Computed values

formula & space group & case & method & remark & result \\
\hline
GaScAl2O6 & R3 & - & RPBE & doubtful: it includes the strain energy of another functional's geometry & formation energy from the elements -2.55 eV atom⁻¹ \\
TiMoN(100) surface & #119 & 6.4 Å film & PET-OMAD-S (machine-learned potential) & - & surface energy σ 1.90 J m-2 \\
ordered Al₀.₇₅Ga₀.₂₅P(010) surface & #8 & 5.8 Å film & PBE0@PBE & - & ionisation energy 6.57 eV \\
TiPtSiGe & #31 & - & PET-OMAD-S (machine-learned potential) & - & G_Hill 47.46 GPa; modulus of elasticity (Hill average) 128.4 GPa; Hill-averaged Poisson ratio 0.353; longitudinal wave velocity of the polycrystalline aggregate 4.788 km/s; S-wave velocity of the polycrystalline material 2.282 km/s; θ_D from elastic constants 305.5 K \\